First-principles data

Se3Th2 [Pmc21, #26] was studied in DFT-r2SCAN, where its ρ_calc equals 8.46 g cm⁻³, its E_coh per atom equals 5.74 eV/atom and its electronic density of states at the Fermi level N(EF) equals 0.581 per eV per atom.